Calculated properties

crystal	space group	theory	ω_p [eV]	RMS Fermi velocity [×10⁵ m/s]	resistivity–mean free path product (ρλ) [×10⁻¹⁶ Ω m²]	minimum unscreened plasma frequency [eV]	largest intraband plasma frequency [eV]	product of resistivity and electron mean free path along the most favourable axis [×10⁻¹⁶ Ω m²]
trigonal Ca2PdZn6	P-3m1, #164	r2SCAN meta-GGA	5.02	6.70	14.1	4.57	5.23	13.2
orthorhombic Mg5Sn2	Ibam, #72	r2SCAN meta-GGA	5.14	8.03	16.1	4.73	5.65	14.0